Computed values

Task: estimate the r2SCAN + Landauer transport result for Ta at the Σ9 (111)/(-1-15)[1-10] asymmetric tilt grain boundary in fcc Cu (dopant on Cu site, 3.01 dopant atoms/nm²) (remark: this method missed its lab check on pure metals' clean boundaries; a lower structure may exist; the solute changed the boundary's structure; may not be converged).
Answer: excess specific resistance relative to the clean boundary 0.3 fΩ m², AR 0.443 fΩ m², average electron reflection coefficient, incident from the (111) grain 32.8 %, average electron reflection coefficient, incident from the (-1-15) grain 33.7 % and Landauer conductance per unit area 0.7500 ×10¹⁵ S/m²

Task: estimate the LDA + Landauer transport result for Co at the Σ3 (111)[1-10] symmetric tilt grain boundary (coherent twin) in fcc Rh (substituting for Rh, 5.33 solute atoms per nm²) (remark: the same calculation in r2SCAN missed its lab check on pure metals' clean boundaries; what a magnetic solute adds depends strongly on the functional; may not be converged).
Answer: excess specific resistance relative to the clean boundary 0.131 fΩ m², AR 0.209 fΩ m², mean electron reflection probability 31.5 % and Landauer conductance per unit area 1.511 ×10¹⁵ S/m²

Task: estimate the r2SCAN + Landauer transport result for H at the Σ7 (321) symmetric tilt boundary with a [-111] tilt axis in bcc tungsten (interstitial, 2.66 solute atoms/nm²) (remark: this method missed its lab check on pure metals' clean boundaries; may not be converged).
Answer: excess specific resistance relative to the clean boundary -0.010 fΩ m², AR 1.16 fΩ m², mean electron reflection probability 49.1 % and Landauer conductance per unit area 0.4222 ×10¹⁵ S/m²

Q: What does LAK + Landauer transport give for interstitial C at the asymmetric 35.4° grain boundary (1 -4 1)/(-11 -4 5) (Σ27) in fcc Ir (site ranked 105 of 148 from the most stable by a learned potential, 1.06 solute atoms per nm²) (remark: the same calculation in r2SCAN missed its lab check on pure metals' clean boundaries)?
A: The excess specific resistance relative to the clean boundary is 0.066 fΩ m², the AR is 0.715 fΩ m², the average electron reflection coefficient, incident from the (1 -4 1) grain is 59.3 %, the average electron reflection coefficient, incident from the (-11 -4 5) grain is 58.5 % and the Landauer conductance per unit area is 0.8235 ×10¹⁵ S/m².

Q: What does r2SCAN + Landauer transport give for Ag at the (11-22)[1-100] symmetric tilt grain boundary in hcp Ru (substituting for Ru, 1.06 solute atoms per nm²) (remark: this method missed its lab check on pure metals' clean boundaries; may not be converged)?
A: The excess specific resistance relative to the clean boundary is 0.062 fΩ m², the AR is 0.454 fΩ m², the mean electron reflection probability is 43.3 % and the Landauer conductance per unit area is 0.9538 ×10¹⁵ S/m².